Simulation summary

Crystal; Space group; Functional; Calculated Eg [eV]
GeI3; R-3; DD-RSH-CAM; 3.8